DFT results

SnGe2SiO8 (Cmmm)
functional: GW (G₀W₀@r²SCAN)
computed smallest direct gap: 4.413 eV

MgIn2GeN4 (I-42m), -1.5% biaxial strain in the (100) plane, other dimensions held
functional: PBEsol
remark: without LO-TO splitting
top optical phonon: 703 cm⁻¹

Rh5CuAl4 (P4/mmm)
functional: HSEsol
density of states within about 0.2 eV of the Fermi level: 0.195 states/eV per atom

Y3RuZn2 (P4/mmm)
functional: HSE06
density of states within about 0.2 eV of the Fermi level: 0.600 states/eV per atom